Computed values

Within r2SCAN, Ag8Ga2Sn (space group Imm2, #44) is found to have a states at the Fermi level per eV per atom of its element (Ag 4d) of 0.055, a states at the Fermi level per eV per atom of its element (Ga 4s) of 0.084, a states at the Fermi level per eV per atom of its element (Ga 4p) of 0.53, a states at the Fermi level per eV per atom of its element (Sn 5s) of 0.074 and a states at the Fermi level per eV per atom of its element (Sn 5p) of 0.60. Within r2SCAN, HfZrFe2 (space group P4/mmm, #123) is found to have a states at the Fermi level per eV per atom of its element (Hf 5d) of 0.25, a states at the Fermi level per eV per atom of its element (Zr 4d) of 0.25 and a states at the Fermi level per eV per atom of its element (Fe 3d) of 0.33. cubic TmH2 was studied in r2SCAN, where its states at the Fermi level per eV per atom of its element (Tm 5d) equals 0.53 and its states at the Fermi level per eV per atom of its element (H 1s) equals 0.005. Within r2SCAN, Ti2FeCoSb2 (space group P-4m2, #115) is found to have a states at the Fermi level per eV per atom of its element (Ti 3d) of 0.31, a states at the Fermi level per eV per atom of its element (Fe 3d) of 0.91, a states at the Fermi level per eV per atom of its element (Co 3d) of 0.21, a states at the Fermi level per eV per atom of its element (Sb 5s) of 0.004 and a states at the Fermi level per eV per atom of its element (Sb 5p) of 0.058. LaIr2GeAs (space group P4/nmm, #129) was studied in r2SCAN, where its states at the Fermi level per eV per atom of its element (As 4p) equals 0.19. Within r2SCAN, Sc4HfP5 (space group Immm) is found to have a states at the Fermi level per eV per atom of its element (Sc 3d) of 0.22, a states at the Fermi level per eV per atom of its element (Hf 5d) of 0.43 and a states at the Fermi level per eV per atom of its element (P 3p) of 0.076. Within r2SCAN, Sc4AgAl (space group C2/m, #12) is found to have a states at the Fermi level per eV per atom of its element (Sc 3d) of 0.68, a states at the Fermi level per eV per atom of its element (Ag 4d) of 0.087 and a states at the Fermi level per eV per atom of its element (Al 3p) of 0.38. ScNi2Ge2 (space group P4/nmm, #129) was studied in r2SCAN, where its states at the Fermi level per eV per atom of its element (Sc 3d) equals 0.75, its states at the Fermi level per eV per atom of its element (Ni 3d) equals 0.60, its states at the Fermi level per eV per atom of its element (Ge 4s) equals 0.026 and its states at the Fermi level per eV per atom of its element (Ge 4p) equals 0.31. Within r2SCAN, SrRuIr2Ga4 (space group R-3m, #166) is found to have a states at the Fermi level per eV per atom of its element (Sr 4d) of 0.20, a states at the Fermi level per eV per atom of its element (Ru 4d) of 0.79, a states at the Fermi level per eV per atom of its element (Ir 5d) of 0.51, a states at the Fermi level per eV per atom of its element (Ga 4s) of 0.046 and a states at the Fermi level per eV per atom of its element (Ga 4p) of 0.17. Within r2SCAN, AgCu2O4 (space group I41/a, #88) is found to have a states at the Fermi level per eV per atom of its element (Ag 4d) of 0.62, a states at the Fermi level per eV per atom of its element (Cu 3d) of 0.29 and a states at the Fermi level per eV per atom of its element (O 2p) of 0.42. Within r2SCAN, Hf5N4 (space group I4/m, #87) is found to have a states at the Fermi level per eV per atom of its element (Hf 5d) of 0.63 and a states at the Fermi level per eV per atom of its element (N 2p) of 0.12. Ba2PtSbN (space group P4/mmm, #123) was studied in r2SCAN+rVV10, where its states at the Fermi level per eV per atom of its element (Ba 5d) equals 0.12, its states at the Fermi level per eV per atom of its element (Pt 5d) equals 0.30, its states at the Fermi level per eV per atom of its element (Sb 5s) equals 0.010, its states at the Fermi level per eV per atom of its element (Sb 5p) equals 0.34 and its states at the Fermi level per eV per atom of its element (N 2p) equals 0.31. Ba3Ag2P4 (space group C2/m, #12) was studied in r2SCAN+rVV10, where its states at the Fermi level per eV per atom of its element (Ba 5d) equals 0.71, its states at the Fermi level per eV per atom of its element (Ag 4d) equals 0.031 and its states at the Fermi level per eV per atom of its element (P 3p) equals 0.13. Eu2Sc2Sn2O (space group I4/mmm, #139) was studied in r2SCAN, where its states at the Fermi level per eV per atom of its element (Eu 5d) equals 0.077, its states at the Fermi level per eV per atom of its element (Eu 4f) equals 0.15, its states at the Fermi level per eV per atom of its element (Sc 3d) equals 0.20, its states at the Fermi level per eV per atom of its element (Sn 5s) equals 0.005, its states at the Fermi level per eV per atom of its element (Sn 5p) equals 0.091 and its states at the Fermi level per eV per atom of its element (O 2p) equals 0.015. MnFe6Co2 (space group C2/m, #12) was studied in r2SCAN, where its states at the Fermi level per eV per atom of its element (Mn 3d) equals 0.63, its states at the Fermi level per eV per atom of its element (Fe 3d) equals 0.62 and its states at the Fermi level per eV per atom of its element (Co 3d) equals 0.33. Within r2SCAN, LaPtBN (space group P4/nmm) is found to have a states at the Fermi level per eV per atom of its element (La 5d) of 0.42, a states at the Fermi level per eV per atom of its element (La 4f) of 0.093, a states at the Fermi level per eV per atom of its element (Pt 5d) of 0.18, a states at the Fermi level per eV per atom of its element (B 2p) of 0.20 and a states at the Fermi level per eV per atom of its element (N 2p) of 0.11. Within r2SCAN, HfCoB4 (space group Pbam, #55) is found to have a states at the Fermi level per eV per atom of its element (Hf 5d) of 0.36, a states at the Fermi level per eV per atom of its element (Co 3d) of 0.93 and a states at the Fermi level per eV per atom of its element (B 2p) of 0.12. La2PtAu3Ge4 (space group P-4m2) was studied in r2SCAN, where its states at the Fermi level per eV per atom of its element (La 5d) equals 0.63, its states at the Fermi level per eV per atom of its element (La 4f) equals 0.11, its states at the Fermi level per eV per atom of its element (Pt 5d) equals 0.36, its states at the Fermi level per eV per atom of its element (Au 5d) equals 0.12, its states at the Fermi level per eV per atom of its element (Ge 4s) equals 0.064 and its states at the Fermi level per eV per atom of its element (Ge 4p) equals 0.38. Ru2NbAl (space group P4/mmm) was studied in r2SCAN, where its states at the Fermi level per eV per atom of its element (Ru 4d) equals 0.21, its states at the Fermi level per eV per atom of its element (Nb 4d) equals 0.53 and its states at the Fermi level per eV per atom of its element (Al 3p) equals 0.036. Sc2PtCuAl4 (space group Amm2, #38) was studied in r2SCAN, where its states at the Fermi level per eV per atom of its element (Sc 3d) equals 0.58, its states at the Fermi level per eV per atom of its element (Pt 5d) equals 0.098, its states at the Fermi level per eV per atom of its element (Cu 3d) equals 0.062 and its states at the Fermi level per eV per atom of its element (Al 3p) equals 0.17. Within r2SCAN, Nb2CuGa (space group P4/mmm, #123) is found to have a states at the Fermi level per eV per atom of its element (Nb 4d) of 0.70, a states at the Fermi level per eV per atom of its element (Cu 3d) of 0.11, a states at the Fermi level per eV per atom of its element (Ga 4s) of 0.006 and a states at the Fermi level per eV per atom of its element (Ga 4p) of 0.16. YMn3Ni2 (space group Cmmm) was studied in r2SCAN, where its states at the Fermi level per eV per atom of its element (Y 4d) equals 0.74, its states at the Fermi level per eV per atom of its element (Mn 3d) equals 0.48 and its states at the Fermi level per eV per atom of its element (Ni 3d) equals 0.30. ZrTi7Co5 (space group Imm2, #44) was studied in r2SCAN, where its states at the Fermi level per eV per atom of its element (Zr 4d) equals 1.03, its states at the Fermi level per eV per atom of its element (Ti 3d) equals 1.10 and its states at the Fermi level per eV per atom of its element (Co 3d) equals 0.62. Y3RhCu2 (space group P4/mmm) was studied in r2SCAN, where its states at the Fermi level per eV per atom of its element (Y 4d) equals 0.69, its states at the Fermi level per eV per atom of its element (Rh 4d) equals 0.67 and its states at the Fermi level per eV per atom of its element (Cu 3d) equals 0.097.